Simulation summary

* NbPb$_{2}$ScO$_{6}$ (Pmm2, #25), +1.6% [010] uniaxial strain: r²SCAN mean transverse strain -0.547 %